Computed values

* gas-phase abstraction Al(CH3CH(CH3)O)(CH3)2 + Cl → Al(CH3CH(CH3)O)(CH2)(CH3) + HCl: ωB97X-D3(BJ) Hirshfeld partial charge on the Al atom of the first product 0.58 e, interatomic distance R(Cl-H) of the newly created bond in the second product 1.28 Å, Cl–H Mayer bond order in the second product (new bond) 0.99, Hirshfeld charge at the Cl center of the second product -0.13 e
* gas-phase abstraction reaction of H atoms with Al(C$_{2}$H$_{5}$)$_{3}$ to give Al(CH$_{3}$CH)(C$_{2}$H$_{5}$)$_{2}$ and H$_{2}$: ωB97X-D3(BJ) Hirshfeld partial charge on the Al atom of the first product 0.53 e, length of the new H-H bond in the second product 0.76 Å, H–H Mayer bond order (newly formed bond, second product) 1.00